Computed values

## oxidative addition CuCl(g) + H2(g) → CuH2Cl(g)
ωB97X-D3(BJ) results
atomic charge of Cu in the first reactant from Hirshfeld population analysis: 0.42 e
reactive hydrogen–hydrogen bond length in the second reactant: 0.76 Å
Mayer bond order for the H-H bond of the second reactant that undergoes reaction: 1.00